First-principles data

Task: estimate the r2SCAN result for monoclinic MgLi2Br4 (space group Pc, #7).
Answer: magnetic moment 0.0 μB per atom

Task: estimate the r2SCAN+rVV10, from the optical spectrum result for tetragonal Nb3Si2 (space group P4/mbm, #127).
Answer: conduction-electron plasma energy 4.10 eV

Q: What does r2SCAN give for orthorhombic Cu4BaS3 (space group Cmcm, #63)?
A: The static dielectric constant κ is 21.

Q: What does rev-vdW-DF2 give for monoclinic YLiCSe (space group C2/m, #12)?
A: The magnetic moment is 0.0 μB per atom.